Computed values

* Ti replacing Hf in the TiN(001)/m-HfO2(010)/TiN(001) stack with 7.5 additional O per square nanometre, 2.9 Å from the electrode's outer plane at interface 1, at a site bonded to 7 O, 9.4×10¹³ per cm²: r2SCAN (remark: one site in one model) Bader electron transfer from the defect to the electrode -0.01, shortest bond length of the Ti atom, to O 1.92 Å, charge state of the Ti atom by Bader charge partitioning 2.32 e